Task: estimate the HSE06 result for neutral Sc on the Co site in Sc5Co2Te in Fmmm (32-atom supercell, referenced to the pure elements) (remark: doubtful: it includes the strain energy of another functional's geometry).
Answer: defect formation energy 1.4 eV

Q: What does r²SCAN give for neutral vanadium on the Nb site in Ta6NbVC4 in P3m1 (48-atom supercell, referenced to the pure elements)?
A: The defect formation energy is 0.3 eV.

Q: What does r²SCAN give for neutral In on the Ga site (next to 1 P and 3 Sb) in ordered In0.5Ga0.5P0.25Sb0.75 in P3m1 (32-atom supercell, referenced to the pure elements)?
A: The defect formation energy is 0.1 eV.

Task: estimate the r²SCAN result for a neutral H interstitial defect in Ti3NTe in Cmcm (30-atom supercell, referenced to the pure elements).
Answer: defect formation energy -0.4 eV

Q: What does HSE06 give for a neutral Nb interstitial in Nb2CSe2 in P-3m1 (35-atom supercell, referenced to the pure elements) (remark: doubtful: it includes the strain energy of another functional's geometry)?
A: The defect formation energy is 1.4 eV.

Task: estimate the AM05 result for the neutral Cd vacancy (next to 4 Te) in ordered Mg0.2Cd0.8Se0.4Te0.6 in Cm (30-atom supercell, referenced to the pure elements) (remark: doubtful: it includes the strain energy of another functional's geometry).
Answer: defect formation energy 2.6 eV

Task: estimate the PBEsol result for neutral Zn on the Ta site in Ta2MoZn in P4/mmm (32-atom supercell, referenced to the pure elements).
Answer: defect formation energy 1.0 eV

Q: What does HSE06 give for neutral Ga on the Zr site (site 1 of 2) in Zr4AuGaN2 in P-6m2 (32-atom supercell, referenced to the pure elements) (remark: doubtful: it includes the strain energy of another functional's geometry)?
A: The defect formation energy is 3.3 eV.

Task: estimate the PET-OMat-S (machine-learned potential) result for neutral Zr on the Sc site in ScZr4Zn5 in P4/mmm (40-atom supercell, referenced to the pure elements).
Answer: defect formation energy 0.2 eV

Q: What does r2SCAN+D3(BJ) give for a neutral Ag vacancy in Cs3RbAg2Bi2 in Pm (32-atom cell, from the pure elements) (remark: doubtful: the cell isn't fully relaxed)?
A: The defect formation energy is 0.8 eV.

Q: What does AM05 give for the neutral Si vacancy (site 1 of 2) in ordered Sn0.25Si0.25Ge0.5 in C222 (24-atom supercell, referenced to the pure elements) (remark: doubtful: it includes the strain energy of another functional's geometry)?
A: The defect formation energy is 2.2 eV.

Q: What does HSE06+D3(BJ) give for a neutral Cu interstitial defect in Bi3SbSTe5 in Cm (30-atom supercell, referenced to the pure elements) (remark: doubtful: it includes the strain energy of another functional's geometry)?
A: The defect formation energy is 0.7 eV.

Task: estimate the r2SCAN+D3(BJ)-ATM result for a neutral Sb-on-Al antisite (site 2 of 3) in In2Ga2Al3Sb7 in P1 (28-atom cell, from the pure elements) (remark: doubtful: it includes the strain energy of another functional's geometry).
Answer: defect formation energy 1.9 eV

Task: estimate the PBEsol result for a neutral Br vacancy in Ca3SbBr3 in Pm-3m (28-atom cell, from the pure elements).
Answer: defect formation energy 4.2 eV

Q: What does r²SCAN give for neutral Sn on the Ge site (next to 1 Ge and 3 Sn) in ordered Sn0.4375Ge0.3125Si0.25 in P1 (32-atom supercell, referenced to the pure elements) (remark: doubtful: it includes the strain energy of another functional's geometry)?
A: The defect formation energy is 0.2 eV.

Task: estimate the PBEsol result for the neutral Ti vacancy in Ti2Mo2C3 in R-3m (28-atom supercell, referenced to the pure elements).
Answer: defect formation energy 7.5 eV